Computed values

- Y2InSc2N5 (space group I4mm): PET-OMAD-S (machine-learned potential) minimum optical phonon frequency ω_min at the Γ point (imaginary modes negative) 91.87 cm^-1
- Ta2WVP4 (space group P-6m2): r2SCAN average DOS within approximately ±0.2 eV of the Fermi level 0.353 states/eV per atom